First-principles data

formula  space group  case  theory  remark  result  observed
ZnGeO3 (zinc metagermanate)  #38  -  TASK  -  theoretical E_g^dir 3.120 eV  -
wurtzite aluminum nitride  #186  strained +1.12% in shear between [0001] and [11-20]  r2SCAN  -  static ε_r 8.2  unstrained AlN (wurtzite, P63mc): static permittivity = 8.5 (300 K)
BiSc3S2Te4  R3m  -  HSE06+D3(BJ)  -  atomic volume 26.5 Å³ per atom  -
Ba2Mg2P2O  #194  -  PBEsol  without LO-TO splitting  maximum zone-center phonon frequency (no LO-TO splitting) 540 1/cm  -
Pt2AgCu  P4mm  -  r2SCAN-L  -  mean density of states in a window of roughly ±0.2 eV centred on E_F 0.778 states/eV per atom; average Fermi velocity 4.351 10⁵ m/s  -
WCu2Ni  #47  -  PET-OMat-S (machine-learned potential)  -  E_f 0.25 eV per atom  -
stannite Cu2CdSiTe4  #121  -  HSE06  -  atomic volume 28.3 Å³ per atom  -
β-cristobalite-type GeO2  I-42d  -  HSE06+BSE  -  E_b^exc of the direct-exciton ground state 1.147 eV; optical gap (lowest bright exciton) 4.838 eV; real part of the complex refractive index at 589 nm with excitonic effects 1.733  GeO2 (amorphous): refractive index = 1.608 (at 589 nm, 293 K)
α-AgGaO2  R-3m  +2% uniaxial strain along [11-20]  DD-r2SCANH  -  theoretical E_g^dir 3.879 eV  unstrained AgGaO2 (β, cristobalite structure, Pna21): band gap = 2.18 eV
Ge3Si  #156  -  TM  -  atomic volume 21.5 Å³ per atom  -
NbIrPb  #216  -  r2SCANh  -  atomic volume 20.6 Å³ per atom  -
Sr4PBiO  #107  -  r2SCAN  -  E_f -1.75 eV per atom  -
GaPbIO6  #149  (0001)-plane biaxial strain: +1%  evGW0@r2SCAN  -  theoretical E_gap 4.19 eV  -
Rb4HIBr2  #10  -  optB88-vdW  doubtful  electron effective mass m* 1.06 m_e  -
Hf2Ta3VC4  #5  -  r2SCAN+D3(BJ)  -  atomic volume 13.2 Å³ per atom  -
MgInAlO4  R3m  +2% uniaxial strain along [0001]  PBEsol on HSE06 bands + spin-orbit coupling  -  μ_n (directional avg., T = 300 K) 213.5 cm²/Vs; μ_e along the stress axis at 300 K 167.3 cm²/Vs; mean electron mobility transverse to the applied stress at 300 K 236.6 cm²/Vs  -
Sr2LaNbO6  #12  -  HSE06  -  E_f -3.16 eV per atom  -
Li4RaSb2  #166  -  DD-r2SCANH  -  theoretical E_gap 1.34 eV  -
Ba4CaSc3Sb4  #121  -  PET-OMat-S (machine-learned potential)  -  atomic volume 34.6 Å³ per atom  -
Sc2In2Y3N7  #160  -  r2SCAN+D3(BJ)-ATM  -  atomic volume 13.0 Å³ per atom  -
V2Ni2PtPd  #25  -  SevenNet-0 (machine-learned potential)  -  atomic volume 12.9 Å³ per atom  -
V4CN  #164  -  SevenNet-l3i5 (machine-learned potential)  -  Voigt–Reuss–Hill shear modulus 65.22 GPa; Young's modulus (Voigt–Reuss–Hill average) 177.4 GPa; elastic tensor component C11 305.4 GPa; elastic tensor component C12 116.8 GPa; elastic tensor component C13 181.8 GPa; elastic tensor component C33 370.2 GPa  -
BaNiGa  #187  -  PBEsol  -  E_f -0.22 eV per atom  -
Ge4I5Br3  Cm  -  rVV10  -  atomic volume 34.2 Å³ per atom  -